At the LAK on r2SCAN geometries level, a Ga atom (bonded to 4 O; 3.83 Å from the defect) at interstitial H (charge +1; as a hydroxyl; nearest metals In at 2.5 Å, Zn at 2.6 Å, Zn at 2.8 Å, Ga at 2.9 Å and Zn at 3.2 Å) in a-InGaZnO4 at a low density of 5.53 g/cm³ (remark: such values missed their lab check; a learned potential made the glass) shows a NQCC C_Q for Ga-71 of -4.9 MHz.